DFT results

Task: estimate the DFT (PBEsol) result for diffusion of the Si self-interstitial along the (103)[010] symmetric tilt grain boundary in C11b WSi2 (remark: not checked against measurements).
Answer: point-defect segregation energy from bulk WSi2 (negative if exothermic) -1.65 eV